## MeSH adsorbed on bare Ge(100), with buckled dimers (p(2×2)), 0.78 intact molecules per nm²
r2SCAN+rVV10 results
shortest S-Ge bond length between adsorbate and surface: 2.45 Å
maximum change in S–H bond length upon adsorption: 0.016 Å
maximum change in C–H bond length upon adsorption: 0.001 Å
maximum change in S–C bond length upon adsorption: -0.001 Å